Calculated properties

Crystal, Space group, Functional, Remark, Magnetic moment [μB/atom]
CsEr3Se5, Pnma, HSEsol, 4f moments left out, 0.00
Sr3Cr2S6, R-3c, r²SCAN, -, 0.00